Calculations on the reaction [C3H7O]* + Mo(CO)6 → [C3H7O]Mo(CO)5* + CO at a full inhibitor layer of isopropanol (bound by iPrOH + OH* → C3H7O* + H2O; 3.6 per nm²), less one molecule per cell, on a-Al2O3 (7.2 OH/nm²) (1.11 nm² periodic slab model) with r²SCAN+rVV10 (remark: one patch of a glass that a learned potential made; the slab has a lower form) yield a r‡(Mo–O) for the reacting atoms of 2.99 Å and a r‡(Mo–C) for the reacting atoms of 3.17 Å.

With r²SCAN+rVV10, we obtain for the reaction [C6H5O]* + MoO2Cl2 → Cl* + [C6H5O]MoO2Cl at a full inhibitor layer of phenol (bound by phenol → C6H5O* + H*; 1.7 per nm²), less one molecule per cell, on a-Si3N4 with an areal density of 4.3 per nm² for NH2 and 4.3 per nm² for NH (1.16 nm² periodic slab model) (remark: one patch of a glass that a learned potential made; the slab has a lower form) a r‡(Mo–O) for the reacting atoms of 2.07 Å, a r‡(Cl–Si) for the reacting atoms of 2.27 Å, a r‡(Mo–Cl) for the reacting atoms of 3.19 Å and a r‡(O–Si) for the reacting atoms of 2.15 Å.

Calculations on the reaction [C2H3O2]* + Mo(MeCp)(CO)2(NO) → [C2H3O2]Mo(MeCp)(CO)(NO)* + CO (Mo(MeCp)(CO)2(NO) = dicarbonyl(methylcyclopentadienyl)(nitrosyl)molybdenum) at a full inhibitor layer of acetic acid (bound by AcOH → C2H3O2* + ½ H2; 7.4 per nm²), less one molecule per cell, on bare W(110) surface (1.48 nm² periodic slab model) with r²SCAN+rVV10 (remark: an unconfirmed saddle) yield a r‡(Mo–O) for the reacting atoms of 2.49 Å and a r‡(Mo–C) for the reacting atoms of 2.37 Å.

Calculations on the reaction MoCl5 → MoCl4* + Cl* at a full inhibitor layer of acetic acid (bound by AcOH + OH* → C2H3O2* + H2O; 3.9 per nm²) on a-Ta2O5 (4.7 OH/nm²) (1.27 nm² periodic slab model) with r²SCAN+rVV10 (remark: one patch of a glass that a learned potential made; the reference layer relaxed to a lower form; the slab has a lower form) yield a r‡(Mo–O) for the reacting atoms of 2.05 Å, a r‡(Cl–Ta) for the reacting atoms of 2.43 Å, a r‡(Mo–Cl) for the reacting atoms of 3.23 Å and a r‡(O–Ta) for the reacting atoms of 2.14 Å.

With r²SCAN+rVV10, we obtain for the reaction MoO2Cl2 → MoOCl2* + O* at a full inhibitor layer of acetylacetone (enol) (bound by Hacac → C5H7O2* + ½ H2; 2.5 per nm²) on bare Ru(0001) surface (1.57 nm² periodic slab model) (remark: the inhibitors move aside, over an unknown barrier) a r‡(Mo–O) for the reacting atoms of 2.75 Å, a r‡(Mo–Ru) for the reacting atoms of 2.59 Å and a r‡(O–Ru) for the reacting atoms of 1.95 Å.

Calculations on the reaction MoCl5 → MoCl4* + Cl* at a full inhibitor layer of bis(dimethylamino)dimethylsilane (bound by SiMe2(NMe2)2 + H* → SiC4H12N* + C2H7N; 2.0 per nm²) on a-TiO2 (4.1 OH/nm²) (1.46 nm² periodic slab model) with r²SCAN+rVV10 (remark: one patch of a glass that a learned potential made) yield a r‡(Mo–O) for the reacting atoms of 2.15 Å, a r‡(Cl–Ti) for the reacting atoms of 2.60 Å, a r‡(Mo–Cl) for the reacting atoms of 2.40 Å and a r‡(O–Ti) for the reacting atoms of 2.87 Å.

Calculations on the reaction [C2H5O]* + MoF6 → F* + [C2H5O]MoF5 at a full inhibitor layer of ethanol (bound by EtOH + OH* → C2H5O* + H2O; 3.4 per nm²) on a-SiO2 (4.1 OH/nm²) (1.45 nm² periodic slab model) with r²SCAN+rVV10 (remark: one patch of a glass that a learned potential made; the slab has a lower form) yield a r‡(Mo–O) for the reacting atoms of 1.95 Å, a r‡(F–Si) for the reacting atoms of 1.70 Å, a r‡(Mo–F) for the reacting atoms of 2.22 Å and a r‡(O–Si) for the reacting atoms of 2.25 Å.

Calculations on the reaction [CHO2]* + Mo(CO)6 → [CHO2]Mo(CO)5* + CO at a full inhibitor layer of HCOOH (bound by HCOOH → CHO2* + ½ H2; 7.2 per nm²) on bare Mo(110) surface (1.54 nm² periodic slab model) with r²SCAN+rVV10 yield a r‡(Mo–O) for the reacting atoms of 2.62 Å and a r‡(Mo–C) for the reacting atoms of 2.70 Å.

Calculations on the reaction [C4H7O]* + Mo(cht)(CO)3 → [C4H7O]Mo(cht)(CO)2* + CO (Mo(cht)(CO)3 = tricarbonyl(cycloheptatriene)molybdenum) at a full inhibitor layer of butanal (bound by butanal → C4H7O* + ½ H2; 5.6 per nm²) on clean (100)-oriented TiN surface (1.78 nm² periodic slab model) with r²SCAN+rVV10 (remark: a spectator ligand has slipped on or left its metal) yield a r‡(Mo–O) for the reacting atoms of 2.73 Å and a r‡(Mo–C) for the reacting atoms of 3.74 Å.